DFT results

TiZrTa2Si2 (space group I4mm) by PET-OMAD-S (machine-learned potential) (remark: without LO-TO splitting) → top zone-centre optical mode 382 cm^-1
CuPt (space group P4/mmm) by HISS (remark: without LO-TO splitting) → top zone-centre optical mode 229 cm^-1
TlAlNAs (space group R3m) by PET-OMat-S (machine-learned potential) (remark: without LO-TO splitting) → top zone-centre optical mode 790 cm^-1
MgZrSb (space group P4/nmm) by GGA-PBEsol (remark: without LO-TO splitting) → top zone-centre optical mode 253 cm^-1
silver dicyanamide (space group Pnma) by GGA-PBEsol (remark: without LO-TO splitting) → top zone-centre optical mode 2337 cm^-1
KInO2 (space group P63/mmc) by r²SCAN+D4 (remark: without LO-TO splitting) → top zone-centre optical mode 519 cm^-1
TiZn2Ga (space group P4/mmm) by HSE12s+SOC (remark: without LO-TO splitting) → top zone-centre optical mode 279 cm^-1
Ba2TlTaO6 (space group Fm-3m), [001] axis strained uniaxially by +0.8% by r²SCAN (remark: without LO-TO splitting) → top zone-centre optical mode 803 cm^-1